- surface-hydroxylated (0001) α-Al2O3 (areal density of bridging OH = 15.3 nm⁻²), C atom (bonded to 3 H and N; one of 6 alike) of intact adsorbed Al(NMe2)3, adsorbate coverage of 0.73 per nm²: r2SCAN on r2SCAN+rVV10 geometries Bader atomic charge q(C) in the electronic ground state 0.42 e, q_Bader(C) with the core hole (hole charge included) -0.76 e, extra electrons in the adsorbate's Bader volumes with the core hole relative to the ground state (overestimate of charge transfer) 0.08, range of initial-state C 1s core-level shifts among like atoms (max − min) 0.42 eV
- bare NiSi (010) substrate (Pnma axes, b < a, c), C atom (bonded to 3 H and C; one of 6 alike) of intact adsorbed SiH2(NHtBu)2, adsorbate coverage of 0.44 per nm²: r2SCAN on r2SCAN+rVV10 geometries (remark: the thin slab distorts; the surface is metastable, as it has a lower form; the hole is probably overscreened in this small cell) q_Bader(C) with the core hole (hole charge included) -1.11 e, extra electrons in the adsorbate's Bader volumes with the core hole relative to the ground state (overestimate of charge transfer) 0.39
- GaN(10-10) with one NH2 on each surface Ga atom and one H on each surface N atom, C atom (in C2H3O2, which has no bond to the surface; bonded to 3 H and C) of reacted acetic acid (split into C2H3O2 (with no bond to the surface) and H (on N)), adsorbate coverage of 1.01 per nm²: r2SCAN on r2SCAN+rVV10 geometries (remark: other products may be lower) Bader atomic charge q(C) in the electronic ground state 0.03 e, q_Bader(C) with the core hole (hole charge included) -1.10 e, extra electrons in the adsorbate's Bader volumes with the core hole relative to the ground state (overestimate of charge transfer) 0.10
- amorphous SiO2 (OSiMe3: 2.1 nm⁻², OH: 2.1 nm⁻²), C atom (in C7H6O; bonded to H and 2 C; one of 5 alike) of reacted benzaldehyde (turned into C8H9O (with CH3 from the slab, on Si)), adsorbate coverage of 0.69 per nm²: r2SCAN on r2SCAN+rVV10 geometries (remark: one small patch, and a learned potential made the glass; the surface is metastable, as it has a lower form; other products may be lower) Bader atomic charge q(C) in the electronic ground state 0.04 e, q_Bader(C) with the core hole (hole charge included) -1.25 e, extra electrons in the adsorbate's Bader volumes with the core hole relative to the ground state (overestimate of charge transfer) 0.14, range of initial-state C 1s core-level shifts among like atoms (max − min) 0.17 eV
- hydroxylated (-111) surface of monoclinic HfO2 with 2.3 terminal and 2.3 bridging OH groups per nm², C atom (bonded to 3 H and C; one of 8 alike) of intact adsorbed Ti(OiPr)4, adsorbate coverage of 0.57 per nm²: r2SCAN on r2SCAN+rVV10 geometries Bader atomic charge q(C) in the electronic ground state -0.03 e, q_Bader(C) with the core hole (hole charge included) -1.10 e, extra electrons in the adsorbate's Bader volumes with the core hole relative to the ground state (overestimate of charge transfer) 0.12, range of initial-state C 1s core-level shifts among like atoms (max − min) 0.52 eV
- bare β-Ga2O3(010), C atom (in C4H10Al; bonded to 3 H and C; 2.2 Å above the adsorbate-free surface's top heavy atom) of reacted AlEt3 (split into C4H10Al (on Ga and O) and C2H5 (on Ga)), coverage 0.73 per nm²: r2SCAN on r2SCAN+rVV10 geometries (remark: the surface is metastable, as it has a lower form; other products may be lower) Bader atomic charge q(C) in the electronic ground state -0.04 e, q_Bader(C) with the core hole (hole charge included) -1.11 e, extra electrons in the adsorbate's Bader volumes with the core hole relative to the ground state (overestimate of charge transfer) 0.18
- hydroxylated wurtzite ZnO(0001), with 5.6 bridging OH per nm², C atom (bonded to H and 2 C) of intact adsorbed hexafluoroacetylacetone (enol), coverage 0.92 per nm²: r2SCAN on r2SCAN+rVV10 geometries (remark: the slab has an unscreened polarization field; a bond of the surface opens) Bader atomic charge q(C) in the electronic ground state 0.09 e, q_Bader(C) with the core hole (hole charge included) -1.20 e, extra electrons in the adsorbate's Bader volumes with the core hole relative to the ground state (overestimate of charge transfer) 0.24
- 4H-SiC [P63mc], F on C's site next to Ga on Si's site, 4H polytype, charge +2, on the Si site with 4 C at 1.89 to 1.90 Å and the C site with 4 Si at 1.89 Å: r2SCAN meta-GGA net atomic charge from Bader analysis for one C atom 2.4 Å from the center of the defect -2.50 e, mean QTAIM charge q(C) of 2 atoms 2.5 Å from the centre of the defect -2.50 e, net atomic charge from Bader analysis for one Si atom 2.5 Å from the center of the defect 2.81 e, net atomic charge from Bader analysis for one Si atom 2.6 Å from the center of the defect 2.76 e, net atomic charge from Bader analysis for one Si atom 3.0 Å from the center of the defect 2.71 e, net atomic charge from Bader analysis for one C atom 3.1 Å from the center of the defect -2.77 e